With HSE06, we obtain for K2InGaSn4 in I-42d a calculated band gap of 0.80 eV.

With r2SCAN+rVV10, we obtain for ordered CdIn3SnAs0.5P4.5 in C2, #5 a calculated band gap of 0.77 eV.

Calculations on FeTiTe in F-43m with DD-r2SCANH with spin-orbit coupling yield a calculated band gap of 1.62 eV.

Calculations on NiCuBe2 in Fm-3m with r2SCAN yield a calculated band gap of 0.00 eV.

With DD-RSH-CAM with spin-orbit coupling, we obtain for the beryllium hafnium nitride BeHfN2 in P3m1, #156 a calculated band gap of 3.33 eV.

With r2SCAN+rVV10, we obtain for Ca3SnI2 in P-3m1 a calculated band gap of 0.00 eV.

With HSE06+D3, we obtain for the cesium zinc indium arsenide CsZnInAs2 in C2/m, #12 a calculated band gap of 0.86 eV.

Calculations on ordered NaMg0.5Cd1.5AlTe4 in P1, #1 with HSE06 yield a calculated band gap of 2.34 eV.